First-principles data

RbCuCl3 (I4/mmm), neutral Cl-on-Cu antisite (4-fold site), 30-atom cell by r2SCAN+D3(BJ)-ATM → total spin moment m$_{s}$ of the cell 0.000 μ_B, largest local spin magnetic moment μ$_{spin}$ 0.373 μ_B
Cs2Tl3Br5 (C2/m), Se substituting for Br (next to 2 Tl), 1 in 15 by MS1 → total spin moment m$_{s}$ of the cell 0.999 μ_B, largest local spin magnetic moment μ$_{spin}$ 0.319 μ_B
Li2Ti3O7 (P21/m), Nb substituting for Ti (site 3 of 3), 1 in 12 by r2SCAN meta-GGA (remark: doubtful) → total spin moment m$_{s}$ of the cell 0.333 μ_B, largest local spin magnetic moment μ$_{spin}$ 0.193 μ_B
monoclinic RbGeFBr$_{2}$ (No. 11), Ga-for-Ge substitution, substituted fraction x = 1/6 by DFT (PBEsol) → total spin moment m$_{s}$ of the cell 1 μ_B, largest local spin magnetic moment μ$_{spin}$ 0.150 μ_B
tetragonal MgTiCu$_{4}$ (No. 123), neutral Cu monovacancy (14-fold site), 24 atoms per supercell by BLYP (remark: doubtful) → total spin moment m$_{s}$ of the cell 2.281 μ_B
Y6UO12 (R-3), neutral Li interstitial, 38-atom cell by GAM → total spin moment m$_{s}$ of the cell 1 μ_B, largest local spin magnetic moment μ$_{spin}$ 0.598 μ_B
perovskite zinc metagermanate (No. 62), Cu-for-Zn substitution, substituted fraction x = 1/8 by r2SCAN+rVV10 → total spin moment m$_{s}$ of the cell 1 μ_B, largest local spin magnetic moment μ$_{spin}$ 0.685 μ_B
monoclinic aluminum niobate (No. 15), neutral Nb monovacancy, 24 atoms per supercell by r2SCAN meta-GGA → total spin moment m$_{s}$ of the cell 5 μ_B, largest local spin magnetic moment μ$_{spin}$ 0.908 μ_B
NiTa$_{2}$S$_{6}$, neutral S monovacancy (next to 1 Ni) in a sheet, 27 atoms per supercell by SOGGA (remark: doubtful) → total spin moment m$_{s}$ of the cell 0.807 μ_B
rhombohedral Li$_{2}$TaBiO$_{6}$ (No. 146), Zr-for-Ta substitution, substituted fraction x = 1/7 by DFT-LDA (remark: doubtful) → total spin moment m$_{s}$ of the cell 0.017 μ_B, largest local spin magnetic moment μ$_{spin}$ 0.001 μ_B
rhombohedral UCdO$_{4}$ (No. 166), Ga-for-Cd substitution, substituted fraction x = 1/4 by r2SCAN meta-GGA → total spin moment m$_{s}$ of the cell 1.001 μ_B, largest local spin magnetic moment μ$_{spin}$ 0.354 μ_B
orthorhombic tantalum pentoxide (No. 59), In-for-Ta substitution, 12.5% In doping by r2SCAN meta-GGA (remark: doubtful: the cell isn't fully relaxed) → total spin moment m$_{s}$ of the cell 2 μ_B, largest local spin magnetic moment μ$_{spin}$ 0.771 μ_B
monoclinic GeCu$_{2}$O$_{4}$ (No. 15), Cr-for-Ge substitution, substituted fraction x = 1/4 by MGGAC → total spin moment m$_{s}$ of the cell 2.003 μ_B, largest local spin magnetic moment μ$_{spin}$ 1.801 μ_B
monoclinic B$_{7}$P$_{4}$AsSb$_{2}$ (No. 8), neutral Sb monovacancy (site 1 of 2), 28 atoms per supercell by r2SCAN meta-GGA → total spin moment m$_{s}$ of the cell 1 μ_B, largest local spin magnetic moment μ$_{spin}$ 0.282 μ_B
rhombohedral KTbS$_{2}$ (No. 166), Ce-for-Tb substitution, substituted fraction x = 1/7 by DFT (PBEsol) (remark: doubtful) → total spin moment m$_{s}$ of the cell 35 μ_B, largest local spin magnetic moment μ$_{spin}$ 5.825 μ_B
orthorhombic WAlO$_{4}$ (No. 65), Re-for-W substitution, substituted fraction x = 1/4 by WC → total spin moment m$_{s}$ of the cell 0.996 μ_B